Computed values

According to r2SCAN+rVV10, orthorhombic In<sub>2</sub>Te<sub>2</sub>S (space group Imm2) has a hole effective mass along b of 0.49 m_e, an effective hole mass parallel to a of 0.75 m_e and an effective hole mass along the crystallographic c axis of 0.87 m_e.